1. InGaZnO₄ in the amorphous phase, O atom (bonded to 1 In and 2 Ga; 3.32 Å from the defect) at an O vacancy (charge 0; the missing O was bonded to 2 In and 1 Zn; nearest metals In at 1.7 Å, In at 2.0 Å, Zn at 2.6 Å, Ga at 3.4 Å and Ga at 3.7 Å): LAK on r²SCAN geometries (remark: such values missed their lab check; a learned potential made the glass) quadrupole coupling C_Q of ¹⁷O 5.16 MHz